Simulation summary

Ir3Au/Ru(0001) (ε = −1%, T = 100 °C, p = 10000 Pa) / RPBE (remark: counted from water less hydrogen) / energy of adsorbed O: 0.81 eV
Na3VO4 in Pnma, No. 62 / HSE06 / computed band gap: 5.3 eV
Rb2ZrO3 in C2/m, No. 12 / r2SCAN / net magnetic moment: 0.0 μB per atom
NaLi3Cl4 in Pm-3m, No. 221 / HSE06 / computed band gap: 7.3 eV